First-principles data

scheelite-type SrMoO4 (I41/a), Ir substituting for Sr, 1 in 4; HSE06; a-axis length 5.470 Å; unit-cell parameter c 12.01 Å; average of the 8 shortest interatomic distances from the doping site 2.539 Å; per-atom volume change ΔV/V_0 1.319 %
tetragonal K5AuI4 (I4/mmm), (001)-oriented surface, 17.3 Å film; HSE06; calculated minimum direct band gap 3.611 eV
beta-Li3TaO4; r2SCAN+rVV10 (remark: doubtful: it includes the strain energy of another functional's geometry); E_f -2.75 eV atom⁻¹
Ni4Zn (R-3m), (10-11) surface, 8.6 Å film; PBEsol; magnetic moment per atom 0.38 Bohr magnetons per atom
tetragonal ordered Zr0.25Ti0.75Fe (P4/mmm); PBEsol; a-axis length 4.197 Å; unit-cell parameter c 5.959 Å
orthorhombic La2TaN3O (Immm); HSE06; E_f -1.86 eV atom⁻¹
orthorhombic AuNbS3 (Cmcm), neutral Au monovacancy, 30-atom cell, from the pure elements; OFR2 (remark: doubtful: it includes the strain energy of another functional's geometry); E_form 0.45 eV
monoclinic In4As3PS8Se8 (C2); HSE06 (remark: doubtful: it includes the strain energy of another functional's geometry); energy of mixing ΔE_mix (reference states: InPS2Se2 and InAsS2Se2, both in space group C2) 0.380 meV atom⁻¹
CsRbAg2S6 (C2); TASK; directional harmonic mean hole mass ⟨1/m_h*⟩⁻¹ 3.568 m_0
rhombohedral ordered RhAsTe0.75Se0.25 (R3); SCAN0; energy of mixing ΔE_mix (reference states: RhAsTe and RhAsSe, both in space group P213) 18.64 meV atom⁻¹
monoclinic La6PtSe5 (C2/m), Sr substituting for La (site 1 of 2), 1 in 18; r2SCAN+SOC (remark: doubtful: it includes the strain energy of another functional's geometry); substitution energy 0.26 eV
Co4P4TeSe3 (Pc); HSE06; atomic volume 15.1 Å³ per atom
AcGaF6 (R-3m), (11-20) surface, 10.7 Å film; PBEsol; electron affinity 3.00 eV
D019 WCo3 (P63/mmc), Ga substituting for Co, 5.56% Ga; r2SCAN; DOS within ~0.4 eV of E_F 0.628 states/eV per atom; spin polarisation of the electronic states near the Fermi level 5.58 %; net spin magnetization integrated over the cell 8.258 Bohr magnetons; maximum local spin moment 0.974 Bohr magnetons
orthorhombic IrPTe (Pca21), (010)-oriented surface, 12.1 Å film; HSE06; surface energy 0.91 J/m^2
tetragonal ordered TaW0.2Mo0.8 (P4/mmm), (110)-oriented surface, 9.0 Å film; r2SCAN; WF 4.70 eV